Simulation summary

HSE06 hybrid DFT run on isolated niobium adatom on an unsupported 2H-MoS2 monolayer (remark: the same atoms are lower as another defect; such sites, shapes and spins missed their lab check) finished: height of the Nb atom above the outermost atomic plane (q = +1) = 1.52 Å, Bader charge of the Nb atom in charge state +1 = 1.17 e, total spin magnetisation (q = 0) = 5 Bohr magnetons, d(Nb–S) to the nearest neighbour at q = 0 = 2.37 Å, height of the Nb atom above the outermost atomic plane (q = 0) = 1.42 Å, Bader charge of the Nb atom in charge state 0 = 1.08 e